Formula & Space group & Case & Method & Remark & Result \\
\hline
the reaction Mo(NH)(PF3)* → Mo(PF3)* + NH* on Mo/N-terminated β-Mo2N(001) & - & - & r²SCAN+rVV10//rev-vdW-DF2 & this method puts whole depositions too far uphill & ΔE$_{rxn}$ (species adsorbed separately) 0.60 eV \\
OH-terminated m-ZrO$_{2}$($\bar{1}$11) (4.5 bridging OH nm⁻²) & - & Al atom (bonded to 3 C, and to O of the surface) of intact adsorbed AlEt3, coverage 0.75 per nm² & PBEsol ΔSCF on r²SCAN+rVV10 geometries & its lab check passed, but had no case like this; its calibration, in a metal, may not carry over; a bond of the surface opens & Al 2p3/2 BE (vs. E$_{vac}$ of the adsorbate-free surface, one-point calibration to experiment) 76.59 eV \\
the gas-phase reaction [AlCl2(OAc)]2 → 2 AlCl2(OAc) & - & - & a collision-limit estimate on ωB97M-V//PBE0-D3(BJ) & not checked against measurements & maximum possible log10 k∞ at 200 °C, k∞ in s⁻¹ 2.5; maximum possible log10 k∞ at 300 °C, k∞ in s⁻¹ 5.5; maximum possible log10 k∞ at 400 °C, k∞ in s⁻¹ 7.5 \\
4H-silicon carbide & - & complex of a P-for-Si substitution and a Ti-for-Si substitution, 4H polytype, charge 0, spin 1/2, on the quasi-cubic site of Si and the quasi-cubic site of Si, about C1 symmetry, nucleus: Ti with 4 C at 2.02 to 2.11 Å, part of the defect and with the most spin & PBEsol on HSE06 geometries & transition-metal guests' couplings missed their lab check; the orbital term is left out, and may be large & A$_{dip}$(⁴⁷Ti) (A∥ = A$_{iso}$ + 2A_dip) 7.01 MHz \\
the aqueous cleavage of the Ga-N bond of Ga(OH)F(H2O)-NHGa(OH)2(H2O) (a cluster model of GaN) by HF with H3O⁺ & - & 3 further explicit waters, etchant at 1 mol/L, its parts already together, a path on which the metal first binds the new group & ωB97M-V/SMD//B3LYP-D4 & this method missed its lab check; the metal has fewer neighbors than in many solids, so may react far more easily than its film; the metal may hold too few waters; ωB97M-V's barriers on metals are below measured ones; forms with a further bridge, which can be much lower, were left out & gas-phase electronic contribution to ΔG‡ at 25 °C 125.6 kJ/mol; ΔΔG‡_solv (continuum model, 25 °C) -54.2 kJ/mol; ΔZPE‡ at 25 °C -0.4 kJ/mol; ΔH‡_thermal (25 °C, excl. ZPE) -1.4 kJ/mol; ΔG‡ − ΔH‡ at 25 °C (entropic term, −TΔS‡) 3.6 kJ/mol \\
cubic yttria & - & complex of a native O interstitial and a native O interstitial, charge -1, spin 1/2, about C1 symmetry & HSE06 & this charge is never the stable one & net unpaired spin on all oxygen atoms combined 1.00 electrons; net unpaired spin on all yttrium atoms combined 0.00 electrons \\
P42/nmc tetragonal modification of Hf$_{0.5}$Zr$_{0.5}$O$_{2}$ & - & clamped to the polar phase's (011) plane at -1% biaxial strain, in its own lowest orientation, one quasi-random Hf16Zr16O64 cell & r²SCAN+rVV10 & this method missed its lab check & film energy relative to the polar orthorhombic phase (Pca2_1) film 50.2 meV per formula unit \\
ruthenium metal (Ru) & #194 & ordered alloy with Re on 1 of 16 Ru sites, neutral Ru15Re cell of symmetry P-6m2, in tension along [0001], other stresses relaxed & r2SCAN & - & length of the most stretched Ru–Ru bond at 0% tensile strain 2.643 Å; length of the most stretched Ru–Ru bond at 1% tensile strain 2.659 Å; length of the most stretched Ru–Ru bond at 2.5% tensile strain 2.684 Å; length of the most stretched Ru–Ru bond at 5% tensile strain 2.728 Å; length of the most stretched Ru–Ru bond at 7.5% tensile strain 2.773 Å; length of the most stretched Ru–Ru bond at 8.8% tensile strain 2.797 Å \\